DFT results

When Cs2YbCl4 (100) [I4/mmm] (5.3-Å-thick slab) is calculated with HISS, the ionization potential is 4.52 eV.
We ran r2SCAN meta-GGA on TeSe (001) [P212121] (16.8-Å-thick slab) and found that its ionization potential is 4.79 eV.
When KAl2NbO6 (001) [C2/c] (5.7-Å-thick slab) is calculated with r2SCAN meta-GGA, the ionization potential is 6.26 eV.
We ran r2SCAN meta-GGA on GaB3N3P (11-20) [P3m1] (4.3-Å-thick slab) and found that its ionization potential is 5.21 eV.
When a nanosheet of CrSeI [Pmmn] (3 layers thick) is calculated with r2SCAN meta-GGA, the ionization potential is 5.72 eV.
When a nanosheet of TlGeF2Br [P21/m] (2 layers thick) is calculated with r²SCAN+rVV10, the ionization potential is 6.06 eV.
We ran HISS+SOC on Cs2SeF4Cl2 (101) [I4/m] (11.6-Å-thick slab) and found that its ionization potential is 7.12 eV.
When Cd5OS4 (100) [I-4m2] (6.1-Å-thick slab) is calculated with DFT-LDA (remark: doubtful: the cells may differ in a second way, such as a distortion that only some of them made, so their differences needn't come from the stated change), the ionization potential is 5.74 eV.
When the (010) surface of Ga2AlP2Sb [Cm] (8.0 Å film) is calculated with HSE06 hybrid DFT, the ionization potential is 5.62 eV.
We ran HSE06 hybrid DFT on CaV2O6 (010) [C2/c] (9.8-Å-thick slab) and found that its ionization potential is 8.93 eV.
We ran HSE06 hybrid DFT on Rb2IrO2F4 (110) [C2/m] (10.3-Å-thick slab) and found that its ionization potential is 5.36 eV.
When KAuCl2 (100) [C2/m] (8.1-Å-thick slab) is calculated with HISS+SOC, the ionization potential is 7.60 eV.
We ran r2SCAN meta-GGA on AcBr2I (100) [Cmcm] (9.6-Å-thick slab) and found that its ionization potential is 6.18 eV.
When a nanosheet of Sn3Ge2S2Se8 [Cm] (thickness 1 layer) is calculated with TASK (remark: doubtful), the ionization potential is 6.24 eV.
When Zr2N2Se (10-11) [P63/mmc] (6.1-Å-thick slab) is calculated with HSE06 hybrid DFT, the ionization potential is 6.42 eV.
We ran HISS+SOC on PbTe2 (001) [Pnnm] (9.5-Å-thick slab) and found that its ionization potential is 4.70 eV.
When Pb3Sn2Se2Te3 (100) [C2/m] (12.7-Å-thick slab) is calculated with DFT-LDA, the ionization potential is 4.59 eV.
We ran N12 on SrZrSe3 (010) [Pnma] (5.9-Å-thick slab) and found that its ionization potential is 5.56 eV.
When a sheet of Hf2Zr2S7Se [Cm] (1 layer) is calculated with r²SCAN+D3(BJ), the ionization potential is 6.50 eV.
We ran PBEsol+SOC on As substituting for Se in a sheet of Th2S2SeH2 (1 in 4) and found that its ionization potential is 6.72 eV.
We ran r2SCAN meta-GGA on Cs2Cd2SnTe4 (010) [C2/m] (4.6-Å-thick slab) and found that its ionization potential is 4.34 eV.
We ran r2SCAN meta-GGA on BaAuZnIn (11-20) [R3m] (4.5-Å-thick slab) and found that its ionization potential is 3.37 eV.
When SrCaO4 (010) [C2/m] (4.7-Å-thick slab) is calculated with HSE06 hybrid DFT, the ionization potential is 4.57 eV.
When a neutral Mo vacancy in a sheet of HfMo2O8 (33-atom cell) is calculated with GGA-PBEsol (remark: doubtful), the ionization potential is 7.81 eV.
We ran HSE06 hybrid DFT on the (100) surface of Bi2Se2Te [Immm] (12.7 Å film) and found that its ionization potential is 5.57 eV.
We ran DFT-LDA on a sheet of CuV2F12 [P-1] (1 layer) and found that its ionization potential is 8.22 eV.
When Cs2PbF2Cl2 (100) [I4/mmm] (9.7-Å-thick slab) is calculated with MS-B86bl, the ionization potential is 5.25 eV.
When the (010) surface of SrLaCuSe3 [P21/m] (4.1 Å film) is calculated with HISS+SOC, the ionization potential is 5.91 eV.
When a nanosheet of HfSn4S9Se [Cm] (2 layers thick) is calculated with HSEsol, the ionization potential is 6.84 eV.
When Al2SiSe (110) [I-42d] (10.1-Å-thick slab) is calculated with MS-PBEl, the ionization potential is 5.20 eV.
We ran MS-B86bl on the (10-11) surface of Li2CaAg2P2 [R-3m] (3.6 Å film) and found that its ionization potential is 2.95 eV.
We ran HSE06+D3(BJ) on a nanosheet of ZrSnSe4 [Cmc21] (3 layers thick) and found that its ionization potential is 5.18 eV.